Calculated properties

At the LAK on r2SCAN geometries level, a Ga atom (with a share of the trapped electrons; neighbours O at 1.87, 1.91 and 1.98 Å; nearest metal In at 2.70 Å; 1.52 Å from the defect) at an O vacancy (charge 0; the missing O was bonded to 1 In, 1 Ga and 1 Zn; nearest metals Ga at 1.5 Å, In at 1.9 Å, Zn at 3.0 Å, Zn at 3.4 Å and Zn at 3.7 Å) in InGaZnO₄ in a low-density amorphous state at 5.24 g/cm³ (remark: such values missed their lab check; a learned potential made the glass) shows a ⁷¹Ga QCC (C_Q) of -27.7 MHz and a quadrupolar asymmetry parameter ηQ of 0.54.
At the r²SCAN level, a Ga atom (bonded to 4 O at 1.82 to 1.88 Å) (the 2nd highest in coupling of 3 such) in glassy Ga₂O₃ (quenched sample no. 4, free of defects) (remark: such values missed their lab check; a learned potential made the glass) shows a ⁷¹Ga QCC (C_Q) of -12.4 MHz and a quadrupolar asymmetry parameter ηQ of 0.48.